| formula | symmetry | theory | result |
|---|---|---|---|
| Zn5GaAl6 | C2/m | DFT (r2SCAN) | volume per atom 15.4 Å3/atom |
| VMoSi | P-62m | DFT (r2SCAN) | formation enthalpy -0.43 eV/atom |
| orthorhombic LaIrZn3 | Cmcm | DFT (r2SCAN) | La 5d PDOS per atom integrated over occupied states 2.5; La 5d-band center vs. E_F (occupied states) -2.55 eV; La 4f PDOS per atom integrated over occupied states 0.2; La 4f-band center vs. E_F (occupied states) -1.71 eV; Ir 5d PDOS per atom integrated over occupied states 8.4; Ir 5d-band center vs. E_F (occupied states) -2.35 eV |
| ScTiCuGa | F-43m | DFT (r2SCAN) | Ga 4s PDOS per atom integrated over occupied states 1.3; Ga 4s-band center vs. E_F (occupied states) -6.65 eV; Ga 4p PDOS per atom integrated over occupied states 2.9; Ga 4p-band center vs. E_F (occupied states) -2.31 eV |